Calculated properties

GGA-PBEsol run on YLuO3 (space group P3m1) finished: lattice constant a = 3.583 Å, lattice constant c = 5.716 Å, density = 8.148 g/cm³, mean distance to the nearest neighbour = 2.223 Å, shortest distance between two atoms = 2.133 Å
GGA-PBE run on rhombohedral sodium metaniobate (space group R3c), Ti on the Nb site, 1 in 8 (remark: doubtful: it includes the strain energy of another functional's geometry) finished: substitution energy = 1.39 eV